H2O adsorbed on Ru(10-15) precovered with 2.2 tmm per nm², 1.35 nm² cell, tmm: trimethylenemethane; rev-vdW-DF2 (remark: the layer rearranges into a lower form than its reference; the search may have missed a lower arrangement of the layer); net Bader charge of the adsorbate 0.00 e; adsorption-induced work function shift Δφ -0.09 eV; largest harmonic frequency of the adsorbed species 3596 cm-1
SiH3SiHSiH3/CoSi2(111) (Si termination, PF3 precoverage 1.8 nm⁻²), supercell area of 1.12 nm²; rev-vdW-DF2 (remark: an adsorbed state may be short-lived); net Bader charge of the adsorbate 0.06 e; adsorption-induced work function shift Δφ -0.12 eV; largest harmonic frequency of the adsorbed species 2186 cm-1
CCCC adsorbed on Al/Ru-terminated RuAl(110); rev-vdW-DF2; net Bader charge of the adsorbate -1.98 e; work function change upon adsorption at one adsorbate per 1.01 nm² 0.22 eV; largest harmonic frequency of the adsorbed species 1513 cm-1
COOH adsorbed on Mo(110) precovered with 7.1 CO per nm², 1.12 nm² cell; rev-vdW-DF2; net Bader charge of the adsorbate -0.64 e; adsorption-induced work function shift Δφ -0.24 eV; largest harmonic frequency of the adsorbed species 3294 cm-1
α-cristobalite SiO2(101) with 4.9 F per nm² and adsorbed NO, non-dissociative adsorption, θ = 0.61 nm⁻²; r²SCAN+rVV10; net Bader charge of the adsorbate 0.01 e; adsorption-induced change in vacuum level, ΔE_vac -0.06 eV; absolute Hirshfeld spin moment of the adsorbate 0.97 μ_B
adsorbed SiH2CH3 on tetragonal MoSi2(112) (Si termination, 12.1 O/nm² preadsorbed), supercell area of 1.24 nm²; rev-vdW-DF2 (remark: the surface itself rearranges; the layer has a lower arrangement that the search missed; may include a further rebuilding of the surface); net Bader charge of the adsorbate 0.21 e; adsorption-induced work function shift Δφ -0.23 eV; largest harmonic frequency of the adsorbed species 3029 cm-1
Ir(acac)(CO)2 on the Ir(211) surface with a preadsorbed O coverage of 7.7 nm⁻², 1.82 nm² cell, acac: acetylacetonate; rev-vdW-DF2 (remark: an adsorbed state may be short-lived; it may split as it lands); net Bader charge of the adsorbate 0.07 e; adsorption-induced work function shift Δφ -1.18 eV; largest harmonic frequency of the adsorbed species 3062 cm-1
CH2C/D0_23-ZrAl3(110) (Al-terminated); rev-vdW-DF2; net Bader charge of the adsorbate -1.81 e; work function change upon adsorption at one adsorbate per 1.47 nm² 0.00 eV; largest harmonic frequency of the adsorbed species 2947 cm-1
Cu(Me-amd) adsorbed on Al-terminated θ-CuAl2(001) precovered with 2.7 CH3CH(CH2)CH3 per nm², 1.46 nm² cell, Me-amd: N,N'-dimethylacetamidinate; rev-vdW-DF2 (remark: the surface itself rearranges; the search may have missed a lower arrangement of the layer); net Bader charge of the adsorbate -1.50 e; adsorption-induced work function shift Δφ -0.41 eV; largest harmonic frequency of the adsorbed species 3075 cm-1
hexafluorobutadiene adsorbed on 4H-SiC(0001), with one H on each top Si atom, non-dissociative adsorption, θ = 1.02 nm⁻²; r²SCAN+rVV10; net Bader charge of the adsorbate -0.04 e; adsorption-induced change in vacuum level, ΔE_vac -0.05 eV
CO adsorbed on silicon-terminated IrSi(011) (lattice axes b < a < c) with a precoverage of 15.3 Si per nm², supercell area of 1.57 nm²; rev-vdW-DF2 (remark: the surface itself rearranges; the layer is metastable); net Bader charge of the adsorbate -2.66 e; adsorption-induced work function shift Δφ 0.00 eV; largest harmonic frequency of the adsorbed species 938 cm-1
hexafluoroacetylacetone (enol) adsorbed on Ge(100)-(2×1), with one OH and one H on each dimer, and every OH on the same side of the row, non-dissociative adsorption, θ = 0.78 nm⁻²; r²SCAN+rVV10 (remark: at best metastable, as a reacted form is lower in r2SCAN+rVV10); net Bader charge of the adsorbate -0.04 e; adsorption-induced change in vacuum level, ΔE_vac -0.08 eV
Pt(CH3)3Cp adsorbed on Si-terminated PtSi(011) (axes b < a < c) precovered with 17.7 Pt per nm², 1.58 nm² cell; rev-vdW-DF2; net Bader charge of the adsorbate 0.27 e; adsorption-induced work function shift Δφ -1.02 eV; largest harmonic frequency of the adsorbed species 3136 cm-1
RhCl(ads) on (Al,Rh)-terminated RhAl(110) with I preadsorbed at 4.9 nm⁻², supercell area of 1.01 nm²; rev-vdW-DF2; net Bader charge of the adsorbate -1.18 e; adsorption-induced work function shift Δφ 0.11 eV; largest harmonic frequency of the adsorbed species 287 cm-1
N2O on a suspended single layer of WSe2, non-dissociative adsorption, θ = 0.66 nm⁻²; r²SCAN+rVV10; net Bader charge of the adsorbate -0.02 e; adsorption-induced change in vacuum level, ΔE_vac -0.02 eV
NH2 adsorbed on bare IrO2(110), coverage 0.83 per nm², intact; r²SCAN+rVV10 (remark: the thin slab distorts); net Bader charge of the adsorbate -0.11 e; ΔWF on adsorption -0.40 eV; absolute Hirshfeld spin moment of the adsorbate 0.39 μ_B
β-Si3N4(10-10) surface bearing 4.5 NH2 and 4.5 NH per nm², with adsorbed OH, non-dissociative adsorption, θ = 0.76 nm⁻²; r²SCAN+rVV10 (remark: at best metastable, as a reacted form is lower in r2SCAN+rVV10; a bond of the surface opens); net Bader charge of the adsorbate -0.88 e; adsorption-induced change in vacuum level, ΔE_vac 0.07 eV; absolute Hirshfeld spin moment of the adsorbate 0.00 μ_B
SiH2Cl adsorbed on Si-terminated NiSi2(111) precovered with 7.8 CO per nm², 1.15 nm² cell; rev-vdW-DF2 (remark: the surface itself rearranges; the layer rearranges into a lower form than its reference; the layer has a lower arrangement that the search missed; the layer is metastable); net Bader charge of the adsorbate 0.01 e; adsorption-induced work function shift Δφ 0.03 eV; largest harmonic frequency of the adsorbed species 2174 cm-1
SiMe4 adsorbed on bare hexagonal La2O3(0001), coverage 0.83 per nm², intact; r²SCAN+rVV10; net Bader charge of the adsorbate -0.01 e; adsorption-induced change in vacuum level, ΔE_vac -0.19 eV
surface-bound CN on aluminum-terminated NiAl(100); rev-vdW-DF2; net Bader charge of the adsorbate -2.53 e; work function change upon adsorption at one adsorbate per 1.0 nm² 0.11 eV; largest harmonic frequency of the adsorbed species 1136 cm-1
Sc(MeCp)3 adsorbed on Al/Sc-terminated Al3Sc(111) precovered with 3.4 C2H5 per nm², supercell area of 2.03 nm²; rev-vdW-DF2 (remark: the surface itself rearranges; the layer rearranges into a higher form than its reference, and a lower one may exist); net Bader charge of the adsorbate -0.29 e; adsorption-induced work function shift Δφ -0.41 eV; largest harmonic frequency of the adsorbed species 3151 cm-1
NH2 adsorbed on fluorinated wurtzite ZnO(0001), with 5.6 bridging F per nm², non-dissociative adsorption, θ = 0.92 nm⁻²; r²SCAN+rVV10 (remark: the gap nearly closes, so it's sensitive to the cell and method; the slab has an unscreened polarization field); net Bader charge of the adsorbate -0.40 e; adsorption-induced change in vacuum level, ΔE_vac -0.21 eV; absolute Hirshfeld spin moment of the adsorbate 0.18 μ_B
ZrCp(NMe2)3 adsorbed on bare Cu(100), coverage 0.99 per nm², intact; r²SCAN+rVV10; net Bader charge of the adsorbate -0.07 e; ΔWF on adsorption -1.69 eV